α-cristobalite SiO2(101) with 4.9 single silanols per nm², reaction O-H* + RuCp2 → O-Ru(C5H5)* + CpH (RuCp2 = bis(cyclopentadienyl)ruthenium), 1.63 nm² cell, gas at 10 Pa | transition-state theory on ωB97M-V//r2SCAN+rVV10 (remark: not checked against measurements) | activation energy from the local Arrhenius slope for gaseous product desorption at 250 °C 1.51 eV | log10 of the first-order rate constant for desorption of the gaseous product in s⁻¹ at 250 °C 4.1
chlorinated monoclinic HfO2(-111) surface with 2.3 terminal and 6.9 bridging Cl atoms per nm², reaction Cl* + HfCp(NMe2)3 → NMe2* + Hf(C5H5)Cl(NMe2)2 (HfCp(NMe2)3 = (cyclopentadienyl)tris(dimethylamido)hafnium), surface cell area 1.31 nm², p = 10 Pa | transition-state theory on HSE06-D3(BJ)//r2SCAN+rVV10 (remark: not checked against measurements; includes the strain of a crowded layer) | activation energy from the local Arrhenius slope for gaseous product desorption at 250 °C 0.81 eV | log10 of the first-order rate constant for desorption of the gaseous product in s⁻¹ at 250 °C 10.2
amorphous Al2O3 with 7.2 OH/nm², reaction O-H* + MoO2(acac)2 → O-MoO2(acac)* + Hacac (MoO2(acac)2 = bis(acetylacetonato)dioxomolybdenum) at a full inhibitor layer of bis(dimethylamino)dimethylsilane (bound by SiMe2(NMe2)2 + H* → SiC4H12N* + C2H7N; 1.8 per nm²), less one molecule per cell,, surface cell area 1.11 nm², p = 10 Pa | transition-state theory on rev-vdW-DF2//r2SCAN+rVV10 (remark: not checked against measurements; one patch of a glass that a learned potential made; the slab has a lower form; with estimated vibrations) | activation energy from the local Arrhenius slope for gaseous product desorption at 250 °C 0.62 eV | log10 of the first-order rate constant for desorption of the gaseous product in s⁻¹ at 250 °C 12.0
amorphous MoO3 with 4.1 OH/nm² (model of the native oxide on Mo), reaction C6H6N* + H2 → aniline + H* at a full inhibitor layer of aniline (bound by aniline + OH* → C6H6N* + H2O; 2.7 per nm²), surface cell area 1.46 nm², p = 10 Pa | transition-state theory on optB88-vdW//r2SCAN+rVV10 (remark: r2SCAN+rVV10 missed its lab check on layers' densities and losses; a structure isn't fully relaxed; one patch of a glass that a learned potential made) | activation energy from the local Arrhenius slope for gaseous product desorption at 250 °C 0.84 eV | log10 of the first-order rate constant for desorption of the gaseous product in s⁻¹ at 250 °C 10.4